Simulation summary

V_O + 2 F near the a-Al2O3/a-InGaZn4O7 interface (z = 0.2 Å into amorphous Al2O3, with z = 0 at interface 1) was studied in TASK (remark: one site in one model; shallow levels aren't counted), where its energetically favored charge state with the Fermi level at the top of the valence band of amorphous InGaZn4O7 equals 1 e and its defect charge state with the Fermi level at the conduction band edge of amorphous InGaZn4O7 equals 0.00 e.
Zn on Hf's site near the interface of amorphous HfO2 on amorphous InGaZn4O7 (4.7 Å into the amorphous HfO2 from interface 1, at a site bonded to 7 O) was studied in r2SCAN meta-GGA (remark: one site in one model; shallow levels aren't counted; its depth differs with its charge), where its energetically favored charge state with the Fermi level at the top of the valence band of amorphous InGaZn4O7 equals 0.00 e and its defect charge state with the Fermi level at the conduction band edge of amorphous InGaZn4O7 equals -2 e.